DFT results

* Hf2SnS3Se3 (P3m1), neutral S vacancy (site 2 of 3), 63-atom cell, from the pure elements: SCAN+rVV10 (remark: doubtful: it includes the strain energy of another functional's geometry) formation energy E_f 2.12 eV
* Ru4Ni(001) (Immm), film 6.5 angstroms in thickness: HSE06 hybrid DFT calculated band gap E_g 0.00 eV
* Cu2HfS3(010) (P21/m), film 9.1 angstroms in thickness: r²SCAN+D3(BJ) surface energy σ 0.85 J/m^2
* Ga4B3As7 (Cm), neutral Ga vacancy (site 3 of 4), 42-atom cell, from the pure elements: r²SCAN+D3(BJ)-ATM (remark: doubtful: it includes the strain energy of another functional's geometry) formation energy E_f 2.56 eV